{"compound": "gaseous LaCp2Br⁻", "system": "doublet, anion of: bromobis(cyclopentadienyl)lanthanum", "method": "ωB97X-D3(BJ)", "Hirshfeld spin on Br": 0.01}